Calculated properties

[DFT-r2SCAN] Ti4CuNi7Al4 in #215: electronic DOS in a window of about ±0.4 eV centered on the Fermi energy = 0.683 states/eV per atom
[HSE12s] Zr3S2Te4 in #156: electronic DOS in a window of about ±0.4 eV centered on the Fermi energy = 0.157 states/eV per atom
[DFT-r2SCAN] YWC2 in Pnma, S substituting for C (next to 2 W), 1 in 16: electronic DOS in a window of about ±0.4 eV centered on the Fermi energy = 0.299 states/eV per atom
[DFT (LDA)] Ba3Mg2Zn in #123, neutral barium antisite on the magnesium site, 24-atom cell: electronic DOS in a window of about ±0.4 eV centered on the Fermi energy = 0.885 states/eV per atom
[DFT-PBEsol] CrMo2CN2 in #187, phosphorus-for-nitrogen substitution, 1 in 8: electronic DOS in a window of about ±0.4 eV centered on the Fermi energy = 0.519 states/eV per atom, spin polarization ratio near the Fermi energy = 10.51 %, total spin moment per cell = 0.364 Bohr magnetons, largest on-site spin moment = 1.472 Bohr magnetons
[MS-B86bl] NbW2S3Se3 in #156, antimony-for-niobium substitution, 1 in 4: electronic DOS in a window of about ±0.4 eV centered on the Fermi energy = 0.160 states/eV per atom
[rVV10] HfPt3Se5Te3 in #156, neutral missing platinum atom (site 3 of 3), 36-atom cell: electronic DOS in a window of about ±0.4 eV centered on the Fermi energy = 0.395 states/eV per atom
[DFT-PBEsol] La5GaSe4 in #87, nitrogen-for-selenium substitution, 1 in 12: electronic DOS in a window of about ±0.4 eV centered on the Fermi energy = 0.485 states/eV per atom
[r2SCAN+SOC] rock-salt ZrN in Fm-3m: electronic DOS in a window of about ±0.4 eV centered on the Fermi energy = 0.308 states/eV per atom
[optPBE-vdW] TiRu5Si4 in P4/mmm, Bi substituting for Si (site 2 of 2), 1 in 16: electronic DOS in a window of about ±0.4 eV centered on the Fermi energy = 0.330 states/eV per atom
[SCAN+rVV10] Ba4As in #221, germanium-for-arsenic substitution, 12.5% Ge: electronic DOS in a window of about ±0.4 eV centered on the Fermi energy = 1.024 states/eV per atom
[DFT-r2SCAN] CoPt2 in #139: electronic DOS in a window of about ±0.4 eV centered on the Fermi energy = 0.757 states/eV per atom, spin polarization ratio near the Fermi energy = -47.84 %, largest on-site spin moment = 2.241 Bohr magnetons
[EV93] TiMo2SiC4 in #156: electronic DOS in a window of about ±0.4 eV centered on the Fermi energy = 0.290 states/eV per atom
[HSEsol] Pt3B2 in #167: electronic DOS in a window of about ±0.4 eV centered on the Fermi energy = 0.115 states/eV per atom
[DFT-r2SCAN] Fe4CoNi15 in P4/mmm, Mn substituting for Fe (site 2 of 2), 25% Mn: electronic DOS in a window of about ±0.4 eV centered on the Fermi energy = 0.666 states/eV per atom, spin polarization ratio near the Fermi energy = -58.22 %, total spin moment per cell = 25.65 Bohr magnetons, largest on-site spin moment = 3.653 Bohr magnetons
[r2SCAN+SOC] SrZn2Al6 in #123, neutral strontium antisite on the aluminum site (site 1 of 3), 36-atom cell: electronic DOS in a window of about ±0.4 eV centered on the Fermi energy = 0.385 states/eV per atom